At the optB88-vdW//rev-vdW-DF2 level, CHCC adsorbed on Al/Sc-terminated Al3Sc(111) (remark: the same calculation in rev-vdW-DF2 missed its lab check) shows a formation energy relative to CH4(g) and H2(g) of 4.07 eV.